First-principles data

[DFT (PBE)] SnPbO2, sheet: electron affinity χ = 2.15 eV
[PBE+D3(BJ)] monoclinic Hf2ZrS4Se2 in C2/m, no. 12, sheet, 1L nanosheet: electron affinity χ = 5.12 eV
[PBE+D3(BJ)] SbBr3 in C2/m, sheet, 4 layers: electron affinity χ = 4.26 eV
[r²SCAN+rVV10] rhombohedral La2GeBr2 in R-3m, no. 166, sheet, 1L nanosheet: electron affinity χ = 4.25 eV
[vdW-DF-cx] delafossite AgInO2 in R-3m, (11-20) surface, 8.2 Å film: electron affinity χ = 4.57 eV
[HSE03] CdTiCl6, sheet: electron affinity χ = 5.42 eV
[PBE+D3(BJ)] Cd3Se2Te in P63mc, (10-10) surface, 11.4 Å film: electron affinity χ = 4.39 eV
[DFT (PBE)] InSbSe3, sheet: electron affinity χ = 5.15 eV
[DFT (PBEsol)] rhombohedral Pb4GeSeTe4 in R3m, no. 160, (11-20)-oriented surface, 8.8 Å thick layer: electron affinity χ = 3.99 eV
[HSE06@PBE] orthorhombic Li2GeO3 in Cmc2_1, no. 36, (100)-oriented surface, 9.6 Å thick layer: electron affinity χ = 1.96 eV
[DFT-LDA] trigonal TiO2 in P3_221, no. 154, (10-11)-oriented surface, 3.9 Å thick layer: electron affinity χ = 4.89 eV [lab value: TiO2 (phase not stated): electron affinity 3.9 eV]
[PBE+D3(BJ)+SOC] trigonal SnSSe in P-3m1, no. 164, sheet, 3 ML (remark: doubtful): electron affinity χ = 5.41 eV
[PBE+D3(BJ)] K4NaCl5 in C2/m, (100) surface, 12.8 Å film: electron affinity χ = 1.10 eV
[DFT (PBE)] o-HfO2 in Pca2_1, no. 29, (100)-oriented surface, 5.3 Å thick layer: electron affinity χ = 3.12 eV [lab value: HfO2 (phase not stated): electron affinity 2.5 eV]
[r²SCAN+rVV10] 1T-HfSe2 in P-3m1, sheet, 2 layers: electron affinity χ = 5.06 eV
[r2SCAN meta-GGA] In5P2As3 in R3m, (11-20) surface, 6.5 Å film: electron affinity χ = 4.40 eV
[DFT (PBEsol)] low quartz (SiO2), (0001)-oriented surface, 7.3 Å thick layer: electron affinity χ = 4.87 eV [lab value: SiO2 (amorphous): electron affinity 0.9 eV (298 K)]
[r²SCAN+D3(BJ)] InGa3As2Sb2 in P3m1, (11-20) surface, 10.7 Å film: electron affinity χ = 4.01 eV
[r2SCAN meta-GGA] hexagonal ZrSSe in P6_3mc, no. 186, sheet, 1L nanosheet (remark: doubtful): electron affinity χ = 5.61 eV
[DFT (PBEsol)] hexagonal Rb3Sb, (0001)-oriented surface, 22.3 Å thick layer: electron affinity χ = 1.92 eV [lab value: Rb3Sb (cubic): electron affinity 1.2 eV (p-type photocathode)]
[DFT (PBE)] rhombohedral PbSnSSe in R3m, no. 160, (11-20)-oriented surface, 4.3 Å thick layer: electron affinity χ = 3.32 eV
[DFT (PBE)] tetragonal Ag2IBr in P4/nmm, no. 129, (100)-oriented surface, 8.6 Å thick layer: electron affinity χ = 4.28 eV
[DFT (PBEsol)] orthorhombic CrCS in Pmn2_1, no. 31, (100)-oriented surface, 4.3 Å thick layer (remark: doubtful: the cell's symmetry or starting geometry may have kept it from a lower structure): electron affinity χ = 4.24 eV
[PW91] WSTe in P-3m1, sheet, 1 layer (remark: doubtful): electron affinity χ = 3.09 eV